When an O vacancy near the interface of amorphous Al2O3 on ZnO(11-20) (4.2 Å into the amorphous Al2O3 from interface 2, at a site bonded to 3 Al) is calculated with HSE06 (remark: one site in one model; one charge is only metastable; not converged with the cell's size; a lower structure may be missing; this method missed its lab check), the thermodynamic charge transition level ε(+2/+1) referenced to the ZnO valence band maximum is 5.26 eV, the E_CBM(ZnO) − ε(+2/+1) is -2.74 eV, the thermodynamic transition level ε(+2/+1) relative to the valence band maximum of amorphous Al2O3 is 5.59 eV, the thermodynamic transition level (+2/+1), energy below the conduction band minimum of amorphous Al2O3 is -0.15 eV, the thermodynamic charge transition level ε(+2/0) referenced to the ZnO valence band maximum is 3.94 eV and the E_CBM(ZnO) − ε(+2/0) is -1.41 eV.